First-principles data

## Ta₄AlC₃(0001) grown on B₆P(011̄2)
r²SCAN+rVV10 results
remark: this method failed a lab check: work of separation
separation work: 4.55 J/m²

## NdSe(100) grown on In(001)
r²SCAN+rVV10 results
separation work: 1.15 J/m²
closest atomic contact across the interface: 3.29 Å
ΔΦ (NdSe relative to In): -1.57 eV

## monolayer WSSe (Se side down) on Mo(111)
r²SCAN+rVV10 with HSE06 band edges results
remark: this method failed a lab check: a barrier's change between two contacts, against spectra
n-type SBH: 0.725 eV
p-type SBH: 1.205 eV

## Si₀.₅Ge₀.₅ on Ge(001) with a substitutional Bi impurity (Ge or Si site) at the interface, at a coverage of 1.55 × 10¹⁴ atoms cm⁻²
r²SCAN results
remark: the alloy is an ordered stand-in
energy with respect to the main interfacial site when replacing Ge in the germanium interior: 0.08 eV
substitutional dopant energy in the sixth germanium atomic layer from the interface, referenced to the primary interface site: 0.08 eV
energy difference ΔE (substitutional site in the 3rd Ge atomic plane minus main interfacial site): 0.06 eV
ΔE (substituting for Ge in Ge atomic layer 2, relative to the main interface site): 0.04 eV
relative energy E_rel on a lattice site in the 1st atomic plane of Ge (main interface site taken as zero): 0.06 eV
energy with respect to the main interfacial site when replacing germanium in the first atomic layer of Si₀.₅Ge₀.₅: 0.00 eV